Calculated properties

| Compound | Symmetry | Method | Result |
|---|---|---|---|
| NiPdAu2O4 | C2/m, monoclinic | r2SCAN+U | elastic stiffness C46 -1.3 GPa |
| Mn3Ni12Ga | P4/mmm, tetragonal | r²SCAN | net spin moment 1.1 μB per atom |